Computed values

Compound & Case & Functional & Result \\
\hline
bare tungsten(110) & bis(cyclopentadienyl)dihydridomolybdenum adsorbed on a full inhibitor layer of bis(dimethylamino)dimethylsilane (bound by SiMe2(NMe2)2 → SiC4H12N* + C2H6N*; 1.3 per nm²), 1.48 nm² surface unit cell & r²SCAN+rVV10 & smallest adsorbate–inhibitor H–H separation 2.14 Å; precursor Mo height above the top non-hydrogen atom of the undisturbed layer 2.9 Å; net charge of the adsorbed molecule by Bader charge analysis -0.01 e \\
bare ruthenium(0001) & (cyclopentadienyl)tris(dimethylamido)hafnium adsorbed on a full inhibitor layer of 1-hexyne (bound by BuCCH → C6H9* + ½ H2; 6.3 per nm²), 1.57 nm² surface unit cell & r²SCAN+rVV10 & smallest adsorbate–inhibitor H–H separation 2.16 Å; precursor Hf height above the top non-hydrogen atom of the undisturbed layer 4.1 Å; net charge of the adsorbed molecule by Bader charge analysis 0.01 e \\